Simulation summary

MgZnO2 (Pmc21), +3% uniaxial strain along [100], other dimensions held by PBEsol → energy relative to the unstrained cell 6.449 meV/atom, uniaxial stress, positive in tension 5.735 GPa